ferroelectric lithium metatantalate (R3c), +1% uniaxial strain along [11-20] by PET-MAD-S 1.6 (machine-learned potential) → strain energy per atom 0.648 meV atom⁻¹, uniaxial stress σ (positive in tension) 2.013 GPa
fluorite calcium difluoride, +1% uniaxial strain along [001] by DFT-PBE → strain energy per atom 0.408 meV atom⁻¹, uniaxial stress σ (positive in tension) 1.353 GPa
Sn5Ge (Cm), +3.6% biaxial strain in the (010) plane by GFN1-xTB (tight binding) → strain energy per atom 16.04 meV atom⁻¹, half-trace of the in-plane stress tensor (compression negative) 2.152 GPa
zinc silicon nitride (ZnSiN2) (R3m), -0.8% biaxial strain in the (0001) plane by DFT-PBEsol → strain energy per atom 1.817 meV atom⁻¹, half-trace of the in-plane stress tensor (compression negative) -3.345 GPa